Simulation summary

Crystal & Space group & Case & Method & Remark & Result \\
\hline
Pb3C2Ge & P3m1 & - & PBE+D3 & - & average DOS within approximately ±0.2 eV of the Fermi level 0.238 states/eV per atom \\
molybdenum monocarbide & P6$_{3}$/mmc & (10$\bar{1}$0) face, 12.6 Å thin film & PBE & - & average DOS within approximately ±0.2 eV of the Fermi level 0.394 states/eV per atom \\
HfTaSe4 & P2/m & - & r2SCAN+rVV10 & - & average DOS within approximately ±0.2 eV of the Fermi level 0.334 states/eV per atom \\
Ta2NbN3 & Amm2 & (010) surface, 8.8 Å film & PBE & - & average DOS within approximately ±0.2 eV of the Fermi level 0.500 states/eV per atom \\
breithauptite (nickel monoantimonide) & P6$_{3}$/mmc & (10$\bar{1}$0) face, 6.8 Å thin film & r2SCAN & - & average DOS within approximately ±0.2 eV of the Fermi level 0.811 states/eV per atom \\
PdPTe & Cm & (010) face, 7.3 Å thin film & PBEsol & - & average DOS within approximately ±0.2 eV of the Fermi level 0.308 states/eV per atom \\
B2 ScCu & Pm$\bar{3}$m & (110) face, 13.8 Å thin film & revPBE & - & average DOS within approximately ±0.2 eV of the Fermi level 0.889 states/eV per atom \\
WPtNi & Imm2 & - & PBEsol & - & average DOS within approximately ±0.2 eV of the Fermi level 0.580 states/eV per atom; mean magnitude of the group velocity on the Fermi surface 4.578 10⁵ m/s \\
Au-Ag-In compound AuAgIn & F$\bar{4}$3m & (110) face, 6.8 Å thin film & PBEsol & doubtful & average DOS within approximately ±0.2 eV of the Fermi level 0.331 states/eV per atom \\
Co2NiSi6 & Immm & (001) surface, 11.2 Å film & WC & - & average DOS within approximately ±0.2 eV of the Fermi level 0.450 states/eV per atom \\
L10 MnGa & - & (110) face, 7.7 Å thin film & AM05 & - & average DOS within approximately ±0.2 eV of the Fermi level 0.923 states/eV per atom; spin polarization near the Fermi level -11.95 %; maximum local spin moment 3.143 μB \\
Pd-Ag compound PdAg$_{2}$ & C2/m & (100) face, 4.2 Å thin film & PBEsol & - & average DOS within approximately ±0.2 eV of the Fermi level 0.496 states/eV per atom \\
Mo-Cr-Al compound MoCrAl & I4mm & (110) face, 6.6 Å thin film & r2SCAN & doubtful & average DOS within approximately ±0.2 eV of the Fermi level 0.744 states/eV per atom \\
FeB-type TiSi & Pnma & - & LDA & - & average DOS within approximately ±0.2 eV of the Fermi level 0.294 states/eV per atom \\
TiSSe & P3m1 & sheet, 3 layers & r2SCAN+D3(BJ) & - & average DOS within approximately ±0.2 eV of the Fermi level 0.133 states/eV per atom \\
Sc-Ni-Sn compound Sc$_{2}$Ni$_{2}$Sn & P4/mbm & (100) face, 3.5 Å thin film & r2SCAN & - & average DOS within approximately ±0.2 eV of the Fermi level 0.549 states/eV per atom \\